DFT results

* Gd2TiO5 (gadolinium titanium oxide) [Pnma, no. 62], N interstitial: r²SCAN (remark: with one O atom pushed out of its site) binding energy of one added N atom -3.52 eV, volume that one added N atom takes up 6.1 Å³
* La2YNi [Pnma]: r²SCAN formation energy -0.16 eV per atom
* Na2BaSi4 [Ima2]: r²SCAN flatness of the equilibrium shape 1.17
* Ti2C (titanium carbide) [R-3m, no. 166]: r²SCAN formation energy -0.73 eV per atom
* intermetallic Li3Ag2 [P4/mmm, no. 123]: r²SCAN formation energy -0.13 eV per atom
* ScS [P63/mmc]: r²SCAN density 3.60 g/cm³, energy above competing phases -54 meV/atom, cohesive energy 5.61 eV/atom, states at Fermi level 0.39 per eV per atom [experiment: ScS (Fm-3m): density = 3.59 g/cm³ (pycnometry)]
* BaMgTe2 (barium magnesium telluride) [Pnma, no. 62]: HSE calculated band gap 2.02 eV
* Ba2V2O5 (barium vanadium oxide) [P4/mmm, no. 123]: r²SCAN shear modulus 65 GPa, Young's modulus 167 GPa
* Pb2Ti3O8 [C2/m], (100) surface: r²SCAN ionization potential 5.11 eV
* Sr24Hf6O35S [P1]: r²SCAN density 5.94 g/cm³, energy above competing phases 92 meV/atom, cohesive energy 5.96 eV/atom
* CuHg2InSe4 (copper mercury indium selenide) [Cm, no. 8]: r²SCAN energy of the cheapest swap of two unlike atoms -0.15 eV
* KErW2O8 [C2/c], neutral W vacancy: r²SCAN (remark: 4f moments left out) change of the net moment by a vacancy 0.00 μB